Computed values

gaseous ZrF4(NH3) (name: amminetetrafluorozirconium) was studied in binary-encounter-Bethe (BEB) theory on G0W0 levels//ωB97X-D3(BJ) (remark: not checked against measurements), where its maximum of the total ionization cross section σ<sub>ion</sub>(E) for electron collisions equals 11.6 Å² and its energy of the electron-impact ionisation cross-section maximum equals 106 eV.
gaseous Ir(EtCp)(CO)2 (name: dicarbonyl(ethylcyclopentadienyl)iridium) was studied in binary-encounter-Bethe (BEB) theory on G0W0 levels//ωB97X-D3(BJ) (remark: not checked against measurements), where its maximum of the total ionization cross section σ<sub>ion</sub>(E) for electron collisions equals 30.2 Å² and its energy of the electron-impact ionisation cross-section maximum equals 76 eV.
gaseous SiH2(NsBu2) (name: (di-sec-butylamido)dihydridosilicon) was studied in binary-encounter-Bethe (BEB) theory on G0W0 levels//ωB97X-D3(BJ) (remark: this method missed its lab check), where its maximum of the total ionization cross section σ<sub>ion</sub>(E) for electron collisions equals 30.2 Å².
gaseous SiF3(NEtMe) (name: (ethylmethylamino)trifluorosilane) was studied in binary-encounter-Bethe (BEB) theory on G0W0 levels//ωB97X-D3(BJ) (remark: this method missed its lab check), where its maximum of the total ionization cross section σ<sub>ion</sub>(E) for electron collisions equals 15.9 Å².
gaseous BH(OtBu) (name: (tert-butoxo)hydridoboron) was studied in binary-encounter-Bethe (BEB) theory on Hartree-Fock orbitals with an ωB97M-V threshold (remark: this method missed its lab check), where its maximum of the total ionization cross section σ<sub>ion</sub>(E) for electron collisions equals 13.8 Å².
gaseous SeMe(OSiMe3) (name: methyl(trimethylsiloxo)selenium) was studied in binary-encounter-Bethe (BEB) theory on G0W0 levels//ωB97X-D3(BJ) (remark: this method missed its lab check), where its maximum of the total ionization cross section σ<sub>ion</sub>(E) for electron collisions equals 22.2 Å².
gaseous IrCp(cod) (name: (1,5-cyclooctadiene)(cyclopentadienyl)iridium) was studied in binary-encounter-Bethe (BEB) theory on G0W0 levels//ωB97X-D3(BJ) (remark: not checked against measurements), where its maximum of the total ionization cross section σ<sub>ion</sub>(E) for electron collisions equals 43.2 Å² and its energy of the electron-impact ionisation cross-section maximum equals 69 eV.
gaseous La(NH2)(OEt)2 (name: amidodiethoxolanthanum) was studied in binary-encounter-Bethe (BEB) theory on G0W0 levels//ωB97X-D3(BJ) (remark: not checked against measurements), where its maximum of the total ionization cross section σ<sub>ion</sub>(E) for electron collisions equals 25.3 Å² and its energy of the electron-impact ionisation cross-section maximum equals 75 eV.
gaseous TaO2Cl (name: chlorodioxotantalum) was studied in binary-encounter-Bethe (BEB) theory on G0W0 levels//ωB97X-D3(BJ) (remark: not checked against measurements), where its maximum of the total ionization cross section σ<sub>ion</sub>(E) for electron collisions equals 11.0 Å² and its energy of the electron-impact ionisation cross-section maximum equals 81 eV.
gaseous SiH2(iBu) (name: dihydrido(isobutyl)silicon) was studied in binary-encounter-Bethe (BEB) theory on Hartree-Fock orbitals with an ωB97M-V threshold (remark: this method missed its lab check), where its maximum of the total ionization cross section σ<sub>ion</sub>(E) for electron collisions equals 14.8 Å².
gaseous CH2FBr (name: bromofluoromethane) was studied in binary-encounter-Bethe (BEB) theory on Hartree-Fock orbitals with an ωB97M-V threshold (remark: this method missed its lab check), where its maximum of the total ionization cross section σ<sub>ion</sub>(E) for electron collisions equals 7.08 Å².
Within binary-encounter-Bethe (BEB) theory on G0W0 levels//ωB97X-D3(BJ), gaseous SiF3(NH2) (name: aminotrifluorosilane) (remark: this method missed its lab check) is found to have a maximum of the total ionization cross section σ<sub>ion</sub>(E) for electron collisions of 8.07 Å².
Within binary-encounter-Bethe (BEB) theory on G0W0 levels//ωB97X-D3(BJ), gaseous MoMeCl5 (name: pentachloro(methyl)molybdenum) (remark: not checked against measurements) is found to have a maximum of the total ionization cross section σ<sub>ion</sub>(E) for electron collisions of 25.8 Å² and an energy of the electron-impact ionisation cross-section maximum of 68 eV.
Within binary-encounter-Bethe (BEB) theory on Hartree-Fock orbitals with an ωB97M-V threshold, gaseous Sn(hmds)(OH) (name: (bis(trimethylsilyl)amido)(hydroxo)tin) (remark: this method missed its lab check) is found to have a maximum of the total ionization cross section σ<sub>ion</sub>(E) for electron collisions of 31.0 Å².
Within binary-encounter-Bethe (BEB) theory on Hartree-Fock orbitals with an ωB97M-V threshold, gaseous BMe2 (name: dimethylboron) (remark: this method missed its lab check) is found to have a maximum of the total ionization cross section σ<sub>ion</sub>(E) for electron collisions of 8.20 Å².
Within binary-encounter-Bethe (BEB) theory on Hartree-Fock orbitals with an ωB97M-V threshold, gaseous SnCl2(OtBu) (name: (tert-butoxo)dichlorotin) (remark: this method missed its lab check) is found to have a maximum of the total ionization cross section σ<sub>ion</sub>(E) for electron collisions of 20.8 Å².
Within binary-encounter-Bethe (BEB) theory on G0W0 levels//ωB97X-D3(BJ), gaseous AsHPh (name: hydrido(phenyl)arsenic) (remark: this method missed its lab check) is found to have a maximum of the total ionization cross section σ<sub>ion</sub>(E) for electron collisions of 18.6 Å².
Within binary-encounter-Bethe (BEB) theory on Hartree-Fock orbitals with an ωB97M-V threshold, gaseous B(OH)3 (name: trihydroxyborane) (remark: this method missed its lab check) is found to have a maximum of the total ionization cross section σ<sub>ion</sub>(E) for electron collisions of 6.72 Å².
gaseous HfCp2H (name: bis(cyclopentadienyl)hydridohafnium) was studied in binary-encounter-Bethe (BEB) theory on G0W0 levels//ωB97X-D3(BJ) (remark: not checked against measurements), where its maximum of the total ionization cross section σ<sub>ion</sub>(E) for electron collisions equals 30.4 Å² and its energy of the electron-impact ionisation cross-section maximum equals 68 eV.
gaseous PCl2(NHMe) (name: dichloro(methylamino)phosphine) was studied in binary-encounter-Bethe (BEB) theory on G0W0 levels//ωB97X-D3(BJ) (remark: this method missed its lab check), where its maximum of the total ionization cross section σ<sub>ion</sub>(E) for electron collisions equals 15.8 Å².
gaseous Nb(NEt2) (name: (diethylamido)niobium) was studied in binary-encounter-Bethe (BEB) theory on G0W0 levels//ωB97X-D3(BJ) (remark: not checked against measurements), where its maximum of the total ionization cross section σ<sub>ion</sub>(E) for electron collisions equals 22.6 Å² and its energy of the electron-impact ionisation cross-section maximum equals 65 eV.
gaseous Si(OH)(OMe)2 (name: hydroxodimethoxosilicon) was studied in binary-encounter-Bethe (BEB) theory on G0W0 levels//ωB97X-D3(BJ) (remark: this method missed its lab check), where its maximum of the total ionization cross section σ<sub>ion</sub>(E) for electron collisions equals 14.4 Å².
Within binary-encounter-Bethe (BEB) theory on G0W0 levels//ωB97X-D3(BJ), gaseous ReO3(OH) (name: hydroxotrioxorhenium) (remark: not checked against measurements) is found to have a maximum of the total ionization cross section σ<sub>ion</sub>(E) for electron collisions of 10.6 Å² and an energy of the electron-impact ionisation cross-section maximum of 96 eV.
Within binary-encounter-Bethe (BEB) theory on G0W0 levels//ωB97X-D3(BJ), gaseous [NbF5]2 (name: niobium pentafluoride dimer) (remark: not checked against measurements) is found to have a maximum of the total ionization cross section σ<sub>ion</sub>(E) for electron collisions of 18.7 Å² and an energy of the electron-impact ionisation cross-section maximum of 119 eV.
Within binary-encounter-Bethe (BEB) theory on G0W0 levels//ωB97X-D3(BJ), gaseous Rh(CO)(NO) (name: carbonyl(nitrosyl)rhodium) (remark: not checked against measurements) is found to have a maximum of the total ionization cross section σ<sub>ion</sub>(E) for electron collisions of 13.0 Å² and an energy of the electron-impact ionisation cross-section maximum of 84 eV.
Within binary-encounter-Bethe (BEB) theory on G0W0 levels//ωB97X-D3(BJ), gaseous B2(OH)4 (name: tetrahydroxydiboron) (remark: this method missed its lab check) is found to have a maximum of the total ionization cross section σ<sub>ion</sub>(E) for electron collisions of 11.2 Å².
Within binary-encounter-Bethe (BEB) theory on Hartree-Fock orbitals with an ωB97M-V threshold, gaseous ZnCl(NiPr2) (name: chloro(diisopropylamido)zinc) (remark: this method missed its lab check) is found to have a maximum of the total ionization cross section σ<sub>ion</sub>(E) for electron collisions of 23.2 Å².
gaseous TiH2F (name: fluorodihydridotitanium) was studied in binary-encounter-Bethe (BEB) theory on G0W0 levels//ωB97X-D3(BJ) (remark: not checked against measurements; an electronic state is unsure), where its maximum of the total ionization cross section σ<sub>ion</sub>(E) for electron collisions equals 5.88 Å² and its energy of the electron-impact ionisation cross-section maximum equals 85 eV.
Within binary-encounter-Bethe (BEB) theory on Hartree-Fock orbitals with an ωB97M-V threshold, gaseous BMe(NMe3) (name: methyl(trimethylamine)boron) (remark: this method missed its lab check) is found to have a maximum of the total ionization cross section σ<sub>ion</sub>(E) for electron collisions of 16.5 Å².
Within binary-encounter-Bethe (BEB) theory on Hartree-Fock orbitals with an ωB97M-V threshold, gaseous CF2Br2 (name: dibromodifluoromethane) (remark: this method missed its lab check) is found to have a maximum of the total ionization cross section σ<sub>ion</sub>(E) for electron collisions of 10.3 Å².
Within binary-encounter-Bethe (BEB) theory on G0W0 levels//ωB97X-D3(BJ), gaseous NBr2 (name: nitrogen dibromide) (remark: this method missed its lab check) is found to have a maximum of the total ionization cross section σ<sub>ion</sub>(E) for electron collisions of 10.1 Å².
gaseous Ga(NEt2)2 (name: bis(diethylamido)gallium) was studied in binary-encounter-Bethe (BEB) theory on Hartree-Fock orbitals with an ωB97M-V threshold (remark: this method missed its lab check), where its maximum of the total ionization cross section σ<sub>ion</sub>(E) for electron collisions equals 28.7 Å².